Calculated properties

Q: What does r2SCAN give for monoclinic tungsten diphosphide?
A: The root mean square electron velocity on the Fermi surface is 0.45 ×10⁶ m/s, the ħω_ln is 24 meV, the coupling-weighted RMS phonon energy is 29 meV, the product λ⟨ω²⟩ of electron-phonon coupling strength and mean-square phonon energy is 320 meV², the energy below which phonons contribute 50% of the EPC constant λ is 26 meV and the maximum phonon energy is 61 meV.

Task: estimate the PBEsol with spin–orbit coupling result for TaBa2O4 (I4/mmm).
Answer: root mean square electron velocity on the Fermi surface 0.48 ×10⁶ m/s, ħω_ln 23 meV, coupling-weighted RMS phonon energy 35 meV, product λ⟨ω²⟩ of electron-phonon coupling strength and mean-square phonon energy 450 meV², energy below which phonons contribute 50% of the EPC constant λ 26 meV and maximum phonon energy 86 meV

Q: What does r2SCAN give for AlZr4C2 (Cmcm)?
A: The root mean square electron velocity on the Fermi surface is 0.41 ×10⁶ m/s, the ħω_ln is 26 meV, the coupling-weighted RMS phonon energy is 35 meV, the product λ⟨ω²⟩ of electron-phonon coupling strength and mean-square phonon energy is 440 meV², the energy below which phonons contribute 50% of the EPC constant λ is 23 meV and the maximum phonon energy is 69 meV.

Task: estimate the PBEsol with spin–orbit coupling result for Al5Pt2Ba (Immm).
Answer: root mean square electron velocity on the Fermi surface 0.67 ×10⁶ m/s, ħω_ln 15 meV, coupling-weighted RMS phonon energy 20 meV, product λ⟨ω²⟩ of electron-phonon coupling strength and mean-square phonon energy 170 meV², energy below which phonons contribute 50% of the EPC constant λ 15 meV and maximum phonon energy 57 meV